First-principles data

MgO in No. 140 / r²SCAN0 / net spin moment 0.0 μ_B/atom